Sr2Au3Si (space group Pmm2); HSE12s+SOC; calculated E_gap: 0.00 eV